First-principles data

With GGA-PBE, we obtain for tetragonal hafnium(IV) oxide (+2% uniaxial strain parallel to [001]) a wavenumber of the lowest-lying optical phonon at the Brillouin zone centre (negative if imaginary) of 16.45 cm^-1.

With LDA, we obtain for BiSbS2I2 (Pmn2_1, No. 31) a wavenumber of the lowest-lying optical phonon at the Brillouin zone centre (negative if imaginary) of 32.65 cm^-1.

With r²SCAN, we obtain for InFeNAs (P3m1, No. 156) a wavenumber of the lowest-lying optical phonon at the Brillouin zone centre (negative if imaginary) of 27.78 cm^-1.

With GGA-PBE, we obtain for nickel vanadium antimonide (Ni2VSb) (Fm-3m, No. 225) a wavenumber of the lowest-lying optical phonon at the Brillouin zone centre (negative if imaginary) of 102.9 cm^-1.

Calculations on Cs4SnS4 (P-43m) with GGA-PBEsol yield a wavenumber of the lowest-lying optical phonon at the Brillouin zone centre (negative if imaginary) of 29.78 cm^-1, a ⟨ε_∞⟩ of 3.865, a n_∞ (orientational average) of 1.966 and an optical birefringence (extraordinary minus ordinary) of 0.000.

With CHGNet 0.3.0 (machine-learned potential), we obtain for tungsten molybdenum silicide (W2MoSi6) (C222, No. 21) (+3% (001) biaxial strain, out-of-plane dimension fixed) a wavenumber of the lowest-lying optical phonon at the Brillouin zone centre (negative if imaginary) of 31.22 cm^-1.

Calculations on hunchunite (Au2Pb) (ε_biax = +1.6% in the (001) plane) with LDA yield a wavenumber of the lowest-lying optical phonon at the Brillouin zone centre (negative if imaginary) of -35.61 cm^-1.

Calculations on RbYOTe (Pmm2, No. 25) (-2.25% (001) biaxial strain, out-of-plane dimension fixed) with GGA-PBEsol yield a wavenumber of the lowest-lying optical phonon at the Brillouin zone centre (negative if imaginary) of 40.82 cm^-1.

Calculations on wurtzite CdS (P63mc) (-1% biaxial strain in the (10-10) plane) with GGA-PBEsol yield a wavenumber of the lowest-lying optical phonon at the Brillouin zone centre (negative if imaginary) of 41.10 cm^-1.

With GGA-PBE, we obtain for tin silicide (SnSi3) (P3m1, No. 156) (cell parameters taken from GeSi3) a wavenumber of the lowest-lying optical phonon at the Brillouin zone centre (negative if imaginary) of 37.59 cm^-1.

Calculations on Ni2AuInSb (P3m1) with MACE-MPA-0 (machine-learned potential) yield a wavenumber of the lowest-lying optical phonon at the Brillouin zone centre (negative if imaginary) of 61.73 cm^-1.

With GGA-PBE, we obtain for Au3Cd intermetallic (Pm-3m, No. 221) (external pressure of 12 GPa) a wavenumber of the lowest-lying optical phonon at the Brillouin zone centre (negative if imaginary) of 86.34 cm^-1.

With EAM (force field), we obtain for Ni2Cu3Ag3 intermetallic (P-6m2, No. 187) a wavenumber of the lowest-lying optical phonon at the Brillouin zone centre (negative if imaginary) of -54.87 cm^-1.

Calculations on RhNiAl2 intermetallic (P4/mmm, No. 123) with GGA-PBE yield a wavenumber of the lowest-lying optical phonon at the Brillouin zone centre (negative if imaginary) of 118.7 cm^-1.

With GGA-PBEsol, we obtain for GaBNP (P3m1, No. 156) (external pressure of 10 GPa) a wavenumber of the lowest-lying optical phonon at the Brillouin zone centre (negative if imaginary) of 147.8 cm^-1.

Calculations on TaSi2C3 (P3m1) with PET-OMat-S (machine-learned potential) yield a wavenumber of the lowest-lying optical phonon at the Brillouin zone centre (negative if imaginary) of 109.6 cm^-1.

Calculations on CsH2AsO4 (caesium dihydrogen arsenate) (P2_1/m, No. 11) with MACE-MPA-0 (machine-learned potential) yield a wavenumber of the lowest-lying optical phonon at the Brillouin zone centre (negative if imaginary) of -498.5 cm^-1.

With GGA-PBEsol, we obtain for calcite-type scandium orthoborate (sheared by +3.6% between the [0001] and [1-100] axes) (remark: doubtful: differences from other cells or methods may come from unequal k-meshes, smearings or other settings) a wavenumber of the lowest-lying optical phonon at the Brillouin zone centre (negative if imaginary) of 166.4 cm^-1.

Calculations on Ga3AlB2N6 (Cm, No. 8) with PET-MAD-S 1.6+D3(BJ) (machine-learned potential) yield a wavenumber of the lowest-lying optical phonon at the Brillouin zone centre (negative if imaginary) of -72.16 cm^-1.

With MACE-MPA-0 (machine-learned potential), we obtain for beta-nickel monoaluminide ([001] axis strained by +3.6%, remaining dimensions unchanged) a wavenumber of the lowest-lying optical phonon at the Brillouin zone centre (negative if imaginary) of 249.6 cm^-1.

With PET-OMAD-S (machine-learned potential), we obtain for Sn4PbGeSe6 (C2/m, No. 12) a wavenumber of the lowest-lying optical phonon at the Brillouin zone centre (negative if imaginary) of -42.31 cm^-1.

Calculations on rutile tin(IV) oxide (P4_2/mnm, No. 136) with r²SCAN yield a wavenumber of the lowest-lying optical phonon at the Brillouin zone centre (negative if imaginary) of 118.3 cm^-1.

With MACE-MPA-0 (machine-learned potential), we obtain for LuBiGa2O6 (P4/mmm) a wavenumber of the lowest-lying optical phonon at the Brillouin zone centre (negative if imaginary) of -203.0 cm^-1.

Calculations on a 2D sheet of SnS2 (stannic sulfide) with GGA-PBE yield a wavenumber of the lowest-lying optical phonon at the Brillouin zone centre (negative if imaginary) of 186.5 cm^-1.

With GGA-PBE, we obtain for ZnSiN2 (P3m1) (+1.2% biaxial strain in the (0001) plane) a wavenumber of the lowest-lying optical phonon at the Brillouin zone centre (negative if imaginary) of 165.7 cm^-1.

Calculations on magnesium zirconium oxide (Mg3Zr2O7) (I4/mmm, No. 139) with rigid-ion Morse (force field) yield a wavenumber of the lowest-lying optical phonon at the Brillouin zone centre (negative if imaginary) of -194.2 cm^-1.

With MACE-MPA-0 (machine-learned potential), we obtain for B4P2AsSb (Pmm2, No. 25) (-1% uniaxial strain parallel to [001]) a wavenumber of the lowest-lying optical phonon at the Brillouin zone centre (negative if imaginary) of 107.4 cm^-1.

Calculations on a 2D sheet of AgBP2S6 (under an in-plane biaxial strain of -1.5%) with MACE-MPA-0 (machine-learned potential) yield a wavenumber of the lowest-lying optical phonon at the Brillouin zone centre (negative if imaginary) of 31.32 cm^-1.

With Tersoff (force field), we obtain for wurtzite SiGe (P6_3mc, No. 186) (-2.25% uniaxial strain parallel to [1-100]) a wavenumber of the lowest-lying optical phonon at the Brillouin zone centre (negative if imaginary) of 126.8 cm^-1.

Calculations on MgScGaSnN4 (Pm, No. 6) (ε_biax = +1.2% in the (100) plane) with GGA-PBEsol yield a wavenumber of the lowest-lying optical phonon at the Brillouin zone centre (negative if imaginary) of 100.7 cm^-1.

Calculations on cubic ZrO2 (Fm-3m) with revPBE yield a wavenumber of the lowest-lying optical phonon at the Brillouin zone centre (negative if imaginary) of 210.7 cm^-1.

Calculations on lanthanum ruthenium silicide (LaRu3Si2) (P6/mmm, No. 191) with PET-MAD-S 1.6 (machine-learned potential) yield a wavenumber of the lowest-lying optical phonon at the Brillouin zone centre (negative if imaginary) of 64.86 cm^-1.